Q: What does HSE give for CaAgBi (space group P63mc)?
A: The calculated Eg^dir is 0.208 eV.